hexagonal NbMoS2Se2 (space group No. 187) by optB88-vdW (remark: doubtful) -> average DOS within approximately ±0.4 eV of the Fermi level 0.429 states/eV per atom
Cu6Ir3Pt (space group P-6m2) by r2SCAN meta-GGA -> average DOS within approximately ±0.4 eV of the Fermi level 0.831 states/eV per atom
Sn4S4Se3Te (space group P3m1) by DFT-LDA -> average DOS within approximately ±0.4 eV of the Fermi level 0.172 states/eV per atom
rhombohedral GaAlPSb (space group No. 160), Pb replacing Ga, 1 in 7 by TPSS -> average DOS within approximately ±0.4 eV of the Fermi level 0.149 states/eV per atom
tetragonal barium iron niobate (space group No. 123), neutral O vacancy (next to 1 Fe and 1 Nb), 30-atom cell by r2SCAN meta-GGA (remark: not the ground state) -> average DOS within approximately ±0.4 eV of the Fermi level 0.175 states/eV per atom, spin polarisation in the vicinity of the Fermi level -48.94 %, total magnetization of the cell 12.59 Bohr magnetons, largest local spin magnetic moment μ_spin 3.654 Bohr magnetons
NbPS (space group Immm), neutral S-on-Nb antisite, 30-atom cell by DFT (PBE) -> average DOS within approximately ±0.4 eV of the Fermi level 0.391 states/eV per atom
orthorhombic W4Ge3Si5 (space group No. 38) by DFT (PBE) -> average DOS within approximately ±0.4 eV of the Fermi level 0.172 states/eV per atom
α-iron by PW91 -> average DOS within approximately ±0.4 eV of the Fermi level 0.927 states/eV per atom, spin polarisation in the vicinity of the Fermi level 35.11 %, largest local spin magnetic moment μ_spin 2.112 Bohr magnetons; vs expt.: ordered moment = 2.2 μB (bcc, for Fe, 0 K, neutron diffraction)
rhombohedral Au5Sb (space group No. 155), P replacing Sb, 1 in 4 by DFT (PBEsol) -> average DOS within approximately ±0.4 eV of the Fermi level 0.312 states/eV per atom
rhombohedral TaNbVN3 (space group No. 146) by DFT (PBE) -> average DOS within approximately ±0.4 eV of the Fermi level 0.133 states/eV per atom
hexagonal TaNbC2 (space group No. 187) by DFT (PBE) -> average DOS within approximately ±0.4 eV of the Fermi level 0.229 states/eV per atom
O1-CoO2 (space group P-3m1), N substituting for O, 1 in 18 by DFT-LDA -> average DOS within approximately ±0.4 eV of the Fermi level 0.871 states/eV per atom, spin polarisation in the vicinity of the Fermi level -29.29 %, total magnetization of the cell 5.397 Bohr magnetons, largest local spin magnetic moment μ_spin 0.582 Bohr magnetons